First-principles data

1. amorphous In-Ga-O with In:Ga = 1:2, O atom (bonded to 3 In and 1 Ga; 3.09 Å from the defect) at an O vacancy (charge 0; the missing O was bonded to 1 In and 2 Ga; nearest metals Ga at 1.7 Å, In at 1.8 Å, Ga at 2.4 Å, Ga at 3.4 Å and Ga at 3.4 Å): LAK on r²SCAN geometries (remark: such values missed their lab check; a learned potential made the glass; it may ionize in a larger cell) electric quadrupole coupling constant C_Q of the O-17 nucleus -2.83 MHz
2. amorphous Ga-Zn-O with Ga:Zn = 2:1, O atom (bonded to 1 Ga and 2 Zn at 1.82 to 2.10 Å), melt-quench model no. 5, without defects: r²SCAN with semicore states (remark: such values missed their lab check; a learned potential made the glass; the sign means little, as η is near 1) electric quadrupole coupling constant C_Q of the O-17 nucleus -4.93 MHz
3. amorphous In-Ga-O with In:Ga = 2:1, O atom (bonded to 2 In and 1 Ga; 3.98 Å from the defect) at an O vacancy holding one H (charge +1; as H on metal; the missing O was bonded to 4 In; nearest metals In at 2.2 Å, In at 2.2 Å, In at 2.4 Å, In at 2.6 Å and In at 3.6 Å): LAK on r²SCAN geometries (remark: such values missed their lab check; a learned potential made the glass; the sign means little, as η is near 1) electric quadrupole coupling constant C_Q of the O-17 nucleus -3.69 MHz
4. amorphous In-Zn-O with In:Zn = 1:2, O atom (bonded to 1 In and 3 Zn; 2.60 Å from the defect) at interstitial H (charge -1; as a hydroxyl; nearest metals Zn at 2.5 Å, Zn at 2.7 Å, In at 2.8 Å, Zn at 2.8 Å and In at 3.1 Å): HSE06 on r²SCAN geometries (remark: such values missed their lab check; a learned potential made the glass; it may ionize in a larger cell; metals trap two of the electrons, and in HSE06 such forms are almost never as stable as charge +1; includes a lasting rearrangement of the glass) electric quadrupole coupling constant C_Q of the O-17 nucleus 4.49 MHz
5. Ga₂O₃ in the amorphous state, O atom (bonded to 3 Ga; 2.78 Å from the defect) at an O vacancy (charge 0; the missing O was bonded to 3 Ga; nearest metals Ga at 1.4 Å, Ga at 1.8 Å, Ga at 2.2 Å, Ga at 2.8 Å and Ga at 3.0 Å): LAK on r²SCAN geometries (remark: such values missed their lab check; a learned potential made the glass) electric quadrupole coupling constant C_Q of the O-17 nucleus 4.72 MHz
6. amorphous In2O3, O atom (bonded to 4 In; 3.01 Å from the defect) (the higher in coupling of 2 such) at an O vacancy holding one H (charge +1; as H on metal; the missing O was bonded to 4 In; nearest metals In at 2.3 Å, In at 2.4 Å, In at 2.5 Å, In at 2.5 Å and In at 3.0 Å): DFT (r2SCAN) (remark: such values missed their lab check; a learned potential made the glass) electric quadrupole coupling constant C_Q of the O-17 nucleus 3.24 MHz, asymmetry η_Q of the quadrupole coupling tensor 0.52
7. amorphous In-Zn-O with In:Zn = 2:1, O atom (bonded to 2 In and 2 Zn; 3.99 Å from the defect) at interstitial H (charge -1; as a hydroxyl; nearest metals Zn at 2.4 Å, Zn at 2.6 Å, In at 2.7 Å, In at 2.8 Å and In at 2.8 Å): DFT (r2SCAN) (remark: such values missed their lab check; a learned potential made the glass; it may ionize in a larger cell; metals trap two of the electrons, and in HSE06 such forms are almost never as stable as charge +1; the sign means little, as η is near 1) electric quadrupole coupling constant C_Q of the O-17 nucleus -2.21 MHz, asymmetry η_Q of the quadrupole coupling tensor 0.99
8. amorphous 1:3:2 indium-gallium-zinc oxide, O atom (bonded to 2 Ga and 1 Zn; to 1 Ga and 2 Zn without the defect; 2.62 Å from the defect) at an O vacancy with one H 2.1 Å away (charge -1; as H on metal; the missing O was bonded to 1 In, 1 Ga and 1 Zn; the metals nearest to the vacant site are Zn at 1.5 Å, Ga at 1.6 Å, In at 2.4 Å, Ga at 3.1 Å and Zn at 3.3 Å): DFT (r2SCAN) (remark: such values missed their lab check; a learned potential made the glass; the structure isn't a minimum in HSE06; metals trap two of the electrons, and in HSE06 such forms are almost never as stable as charge +1) electric quadrupole coupling constant C_Q of the O-17 nucleus 5.66 MHz, asymmetry η_Q of the quadrupole coupling tensor 0.15
9. InGaZnO₄ in the amorphous state, O atom (bonded to 2 In and 1 Ga; 2.79 Å from the defect) at an O vacancy holding one H (charge -1; as H on metal; the missing O was bonded to 2 Ga and 1 Zn; nearest metals Ga at 1.5 Å, Ga at 1.5 Å, Zn at 2.0 Å, Zn at 3.8 Å and In at 3.8 Å): LAK on r²SCAN geometries (remark: such values missed their lab check; a learned potential made the glass; metals trap two of the electrons, and in HSE06 such forms are almost never as stable as charge +1) electric quadrupole coupling constant C_Q of the O-17 nucleus 4.05 MHz
10. amorphous In-Zn-O with In:Zn = 5:1, O atom (bonded to 2 In and 1 Zn; to 2 In and 2 Zn without the defect; 2.63 Å from the defect) at an O vacancy holding two H (charge +2; as one H on metal and a hydroxyl; the missing O was bonded to 3 In; nearest metals In at 2.0 Å, In at 2.3 Å, In at 2.7 Å, Zn at 2.8 Å and In at 3.5 Å): LAK on r²SCAN geometries (remark: such values missed their lab check; a learned potential made the glass; the sign means little, as η is near 1) electric quadrupole coupling constant C_Q of the O-17 nucleus -1.60 MHz
11. amorphous In-Ga-Zn oxide (In:Ga:Zn = 3:1:1), O atom (bonded to 4 In; 3.07 Å from the defect) at an O vacancy holding one H (charge +1; as H on metal; the missing O was bonded to 2 In, 1 Ga and 1 Zn; nearest metals Ga at 1.8 Å, Zn at 2.3 Å, In at 2.6 Å, In at 2.9 Å and In at 3.1 Å): DFT (r2SCAN) (remark: such values missed their lab check; a learned potential made the glass) electric quadrupole coupling constant C_Q of the O-17 nucleus 2.48 MHz, asymmetry η_Q of the quadrupole coupling tensor 0.78
12. amorphous In-Ga-Zn oxide (In:Ga:Zn = 2:1:3), O atom (bonded to 3 In and 1 Ga at 1.88 to 2.29 Å), defect-free, quenched sample 5: LAK on r²SCAN geometries (remark: such values missed their lab check; a learned potential made the glass; the sign means little, as η is near 1) electric quadrupole coupling constant C_Q of the O-17 nucleus -3.31 MHz
13. amorphous In-Ga-O with In:Ga = 1:1, O atom (bonded to 1 In and 2 Ga; 2.72 Å from the defect) at an O vacancy with one H 2.5 Å away (charge -1; as H on metal; the missing O was bonded to 3 In; the metals nearest to the vacant site are In at 1.6 Å, In at 1.9 Å, In at 2.2 Å, Ga at 3.2 Å and In at 3.5 Å): HSE06 on r²SCAN geometries (remark: such values missed their lab check; a learned potential made the glass; metals trap two of the electrons, and in HSE06 such forms are almost never as stable as charge +1) electric quadrupole coupling constant C_Q of the O-17 nucleus 6.69 MHz
14. amorphous 2:1:2 indium-gallium-zinc oxide, O atom (bonded to 2 In and 1 Ga at 1.83 to 2.15 Å) (the lower in coupling of 2 such), melt-quench model no. 7, without defects: LAK on r²SCAN geometries (remark: such values missed their lab check; a learned potential made the glass) electric quadrupole coupling constant C_Q of the O-17 nucleus 3.98 MHz
15. amorphous 1:1:2 indium-gallium-zinc oxide, O atom (bonded to 2 In and 2 Zn; 3.31 Å from the defect) at interstitial H (charge -1; as a hydroxyl; nearest metals Zn at 2.5 Å, Zn at 2.5 Å, Zn at 2.7 Å, Ga at 2.8 Å and In at 3.1 Å): LAK on r²SCAN geometries (remark: such values missed their lab check; a learned potential made the glass; it may ionize in a larger cell; metals trap two of the electrons, and in HSE06 such forms are almost never as stable as charge +1; includes a lasting rearrangement of the glass) electric quadrupole coupling constant C_Q of the O-17 nucleus 3.36 MHz
16. amorphous In-Ga-Zn oxide (In:Ga:Zn = 1:4:1), O atom (bonded to 2 Ga and 1 Zn at 1.78 to 2.22 Å), defect-free, quenched sample 5: r²SCAN with semicore states (remark: such values missed their lab check; a learned potential made the glass) electric quadrupole coupling constant C_Q of the O-17 nucleus 5.16 MHz